{"compound": "tetragonal CaLa₂Ga₃", "space_group": "P4/mmm", "method": "HSE", "wavenumber of the lowest-lying optical phonon at the Brillouin zone centre (negative if imaginary) [cm^-1]": 60.66}
{"compound": "hexagonal FeGe", "system": "under uniaxial strain of -1.2% in the [1-100] direction", "method": "PET-OMat-S (machine-learned potential)", "wavenumber of the lowest-lying optical phonon at the Brillouin zone centre (negative if imaginary) [cm^-1]": 136.8}
{"compound": "MgCd3S2Se2", "space_group": "R-3m", "method": "r²SCAN", "wavenumber of the lowest-lying optical phonon at the Brillouin zone centre (negative if imaginary) [cm^-1]": 47.90}
{"compound": "L12 Ni₃Sn", "system": "under uniaxial strain of +1.6% in the [001] direction", "method": "r²SCAN", "wavenumber of the lowest-lying optical phonon at the Brillouin zone centre (negative if imaginary) [cm^-1]": 140.2}
{"compound": "monoclinic Zr₂NbTiSi₄", "space_group": "Pm", "method": "GGA-PBEsol", "wavenumber of the lowest-lying optical phonon at the Brillouin zone centre (negative if imaginary) [cm^-1]": 150.6, "e-ph coupling constant": 0.366, "electronic MFP λe (T = 300 K) [nm]": 6.442}
{"compound": "Ni5Ag", "space_group": "P4/mmm", "method": "EAM (force field)", "wavenumber of the lowest-lying optical phonon at the Brillouin zone centre (negative if imaginary) [cm^-1]": 70.92}
{"compound": "cubic ScPtAs", "space_group": "F-43m", "method": "WC", "wavenumber of the lowest-lying optical phonon at the Brillouin zone centre (negative if imaginary) [cm^-1]": 159.2}
{"compound": "tetragonal La₂Rh₄NiPdB₂", "space_group": "I4/mmm", "system": "under uniaxial strain of -3% in the [001] direction", "method": "MACE-MPA-0 (machine-learned potential)", "wavenumber of the lowest-lying optical phonon at the Brillouin zone centre (negative if imaginary) [cm^-1]": 28.97}
{"compound": "tetragonal V₄CoAg", "space_group": "P4/mmm", "method": "GGA-PBEsol", "wavenumber of the lowest-lying optical phonon at the Brillouin zone centre (negative if imaginary) [cm^-1]": 64.55}
{"compound": "MnNiO2", "space_group": "Cmmm", "system": "at 4 GPa", "method": "r²SCAN", "wavenumber of the lowest-lying optical phonon at the Brillouin zone centre (negative if imaginary) [cm^-1]": 139.0}
{"compound": "tetragonal InGaSbN", "space_group": "P4/nmm", "method": "r²SCAN", "wavenumber of the lowest-lying optical phonon at the Brillouin zone centre (negative if imaginary) [cm^-1]": -36.65}
{"compound": "tetragonal ordered PbSe₀.₅Te₀.₅", "space_group": "P4/nmm", "system": "(001) plane strained biaxially by +2.4%", "method": "HSE", "wavenumber of the lowest-lying optical phonon at the Brillouin zone centre (negative if imaginary) [cm^-1]": -62.06}
{"compound": "hexagonal SrCuGa", "space_group": "P6₃/mmc", "method": "HSE", "wavenumber of the lowest-lying optical phonon at the Brillouin zone centre (negative if imaginary) [cm^-1]": 67.17}
{"compound": "trigonal AlB₂N₃", "space_group": "P3m1", "system": "at 2.5 GPa", "method": "GGA-PBEsol", "wavenumber of the lowest-lying optical phonon at the Brillouin zone centre (negative if imaginary) [cm^-1]": 234.5, "directionally averaged lattice thermal conductivity κL at room temperature [W/(m K)]": 137.2, "κL perpendicular to c at room temperature [W/(m K)]": 156.9, "isotopically pure lattice thermal conductivity κ_pure at room temperature, averaged over x, y and z [W/(m K)]": 148.0}
{"compound": "HgIn4Sb4S", "space_group": "R3m", "system": "+2% uniaxial strain along [1-100]", "method": "GGA-PBEsol", "wavenumber of the lowest-lying optical phonon at the Brillouin zone centre (negative if imaginary) [cm^-1]": 15.92}
{"compound": "Cs2Li4Br5Cl", "space_group": "I-42m", "system": "at 1 GPa", "method": "GGA-PBEsol", "wavenumber of the lowest-lying optical phonon at the Brillouin zone centre (negative if imaginary) [cm^-1]": 52.45}